First-principles data

## RaPdSi (P213)
r2SCAN meta-GGA results
formation enthalpy: -0.69 eV atom⁻¹